[r2SCAN] AlB2-type YB₂ [P6/mmm]: resistivity times mean free path, ρλ (along c) = 14.95 10⁻¹⁶ Ω m²
[r2SCAN] trigonal CaScCu₂Ga₂ [P3̄m1]: resistivity times mean free path, ρλ (along c) = 20.09 10⁻¹⁶ Ω m²
[PBEsol] hexagonal AgRu₂ [P6₃/mmc]: resistivity times mean free path, ρλ (along c) = 10.14 10⁻¹⁶ Ω m²